When an N atom (in C2H6N; bonded to 2 C, and to Si of the surface; N-C 1.48 to 1.49 Å, N-surface Si 1.82 Å) of reacted Sn(NMe2)4 (split into C4H12Cl2N2Sn (with Cl2 from the slab, with no bond to the surface) and 2 × C2H6N (on Si)) on Si(100)-(2×1), with one Cl on each dimer atom (coverage 0.85 per nm²) is calculated with PBEsol ΔSCF on r2SCAN+rVV10 geometries (remark: not checked against measurements; other products may be lower), the XPS chemical shift of N 1s relative to nitrogen bonded to 2 C and Sn in gaseous tetrakis(dimethylamino)tin is 0.61 eV. We ran HSE06 ΔSCF on r2SCAN geometries on a F_N center in GaN (gallium(III) nitride) (charge 0, atom: N with 4 Ga at 1.91 to 1.97 Å, 3.4 Å from the defect) (remark: such values missed their lab check) and found that its N 1s core-level binding energy shift from the defect-free crystal is 0.25 eV. When Ge on Si's site next to N on O's site in α-quartz SiO2 (P3221) (charge -1, atom: N with 1 Si at 1.63 Å and 1 Ge at 1.72 Å, part of the defect) is calculated with r2SCAN ΔSCF (remark: such values missed their lab check), the ΔEB(N 1s) relative to N_O (q = -1) is 0.55 eV, the initial-state contribution to the N 1s core-level shift relative to substitutional N on the O site in charge state -1 is 0.83 eV and the N 1s XPS shift due to final-state effects (referenced to nitrogen substituting for oxygen in the -1 charge state) is -0.28 eV. We ran r2SCAN ΔSCF on Al on Si's site next to C on Si's site in beta-Si3N4 (P63/m) (charge -1, atom: N with 1 C at 1.45 Å, 1 Si at 1.73 Å and 1 Al at 1.86 Å, 1.4 Å from the defect) (remark: such values missed their lab check) and found that its N 1s BE shift referenced to the same crystallographic site in the pristine host is -0.65 eV, its N 1s BE shift referenced to the mean over N sites in the pristine host is -0.95 eV, its N 1s initial-state CLS vs. the equivalent site in defect-free bulk is -0.59 eV and its final-state relaxation contribution to the N 1s BE shift from the perfect-lattice value at the same site is -0.06 eV. When an N atom (in C6H18N3Ti; bonded to 2 C and Ti, and to Ru of the surface) of the adsorbed product of the step Ti(NMe2)4 → Ti(NMe2)3* + NMe2* on Ru(0001)-p(2×2)-O (θ = 1/4, hcp sites) (coverage 0.99 × 10¹⁴ cm⁻²) is calculated with PBEsol ΔSCF on r2SCAN+rVV10 geometries (remark: not checked against measurements; the product may have lower forms), the N 1s core-electron binding energy shift (ΔCEBE) referenced to N attached to 2 C and one Ti in gaseous Ti(N(CH3)2)4 after addition of the work function of the surface without adsorbates is 0.63 eV. We ran PBEsol ΔSCF on r2SCAN+rVV10 geometries on an N atom (bonded to 2 C and Hf, and to Hf of the surface; N-C 1.47 to 1.48 Å, N-Hf 2.30 Å, N-surface Hf 2.45 Å) of intact adsorbed Hf(NMe2)4 on fluorinated monoclinic HfO2(-111), with 18.3 F per nm² (coverage 0.76 per nm²) (remark: not checked against measurements; the surface is metastable, as it has a lower form; a bond of the surface opens) and found that its N 1s BE shift from N attached to 2 C and one Hf in TDMAHf vapor is 1.82 eV. We ran r2SCAN ΔSCF on r2SCAN+rVV10 geometries on an N atom (in C6H6N; bonded to H and C, and to 2 Mo of the surface) of the adsorbed product of the step aniline → NHPh* + H* (aniline dissociates at a bond to H) on Mo(110) (clean surface) (coverage 0.89 × 10¹⁴ cm⁻²) (remark: not checked against measurements; the product may have lower forms) and found that its core-level N 1s binding-energy shift (relative to N bonded to 2 H and C in gaseous aniline, after adding the adsorbate-free surface's work function) is -2.16 eV, its initial-state part of the N 1s shift (relative to N bonded to 2 H and C in gaseous aniline, after adding the adsorbate-free surface's work function) is 1.48 eV and its final-state (screening) part of the N 1s shift (relative to N bonded to 2 H and C in gaseous aniline, after adding the adsorbate-free surface's work function) is -3.64 eV. We ran PBEsol ΔSCF on r2SCAN+rVV10 geometries on an N atom (in C9H17N2Zr; bonded to 2 C and Zr, and to Zr of the surface; one of 2 alike) of the adsorbed product of the step O-H* + ZrCp(NMe2)3 → O-Zr(C5H5)(NMe2)2* + HNMe2 on surface-hydroxylated m-ZrO2(-111) (4.5 OH_br/nm²) (coverage 0.75 × 10¹⁴ cm⁻²) (remark: not checked against measurements; the product may have lower forms) and found that its XPS chemical shift of N 1s relative to nitrogen bonded to 2 C and Zr in gaseous cyclopentadienyl tris(dimethylamino)zirconium is -0.32 eV. We ran HSE06 ΔSCF on r2SCAN geometries on the (B_Al–N_i) defect complex in AlN (aluminum nitride) (charge -1, atom: N with 1 B at 1.47 Å, 1 N at 1.49 Å and 3 Al at 1.97 to 2.16 Å, part of the defect) (remark: such values missed their lab check) and found that its N 1s core-level binding energy shift from the defect-free crystal is -0.20 eV. We ran PBEsol ΔSCF on HSE06 geometries on an N atom (bonded to 1 H at 1.01 Å and 2 Si at 1.71 to 1.75 Å; 5.1 Å from the defect's centre; 2.9 Å into the amorphous Si3N4 from the interface) at an N vacancy (charge -1; 5.8 Å into the amorphous Si3N4 from the interface) in a stack of SiO2 on Si3N4 (remark: atoms' shifts narrowly missed their lab check; one small model of the interface) and found that its N 1s CLS vs. the same atom with the defect absent is -0.16 eV, its N 1s initial-state shift referenced to the same atom without the defect is -0.14 eV and its contribution of final-state screening to the nitrogen 1s XPS shift compared with the same atom without the defect is -0.02 eV. When an N atom (in C4H12N2Zr; bonded to 2 C and Zr; accepting an H bond from O; one of 2 alike) of the adsorbed product of the step O-H* + O-Zr(NMe2)3* → (O)2Zr(NMe2)2* + HNMe2 (earlier: Zr(NMe2)4 binds at O-H and loses NMe2 as HNMe2) on α-Al2O3 (0001) (hydroxylated, bridging OH: 15.3 nm⁻²) (coverage 0.73 × 10¹⁴ cm⁻²) is calculated with r2SCAN ΔSCF on r2SCAN+rVV10 geometries (remark: not checked against measurements; the product may have lower forms), the binding-energy shift of the N 1s photoelectron peak relative to the N site bonded to 2 C and Zr in the gas-phase TDMAZ precursor is -1.26 eV, the initial-state contribution to the N 1s core-level shift relative to N bonded to 2 C and Zr in gas-phase Zr(NMe2)4 is -0.67 eV and the final-state (screening) part of the N 1s shift (relative to N bonded to 2 C and Zr in gaseous Zr(NMe2)4) is -0.59 eV. When an N atom (in C6H18N3Ti; bonded to 2 C and Ti, and to Ga of the surface) of the adsorbed product of the step O-H* + Ti(NMe2)4 → O-Ti(NMe2)3* + HNMe2 on am-InGaZnO4 with a surface OH concentration of 6.9 per nm² (coverage 0.86 × 10¹⁴ cm⁻²) is calculated with HSE06 ΔSCF on r2SCAN+rVV10 geometries (remark: not checked against measurements; one small patch, and a learned potential made the glass; the surface is metastable, as it has a lower form; the product may have lower forms), the N 1s CLS vs. N bonded to 2 C and Ti in gaseous tetrakis(dimethylamido)titanium(IV) is 0.62 eV.